r2SCAN+rVV10 run on HfO2 in the polar orthorhombic Pca2_1 phase, clamped to the polar phase's (101) plane at +1% biaxial strain, in its own lowest orientation finished: average AIM (Bader) charge of Hf = 2.73 e, average AIM (Bader) charge of O = -1.37 e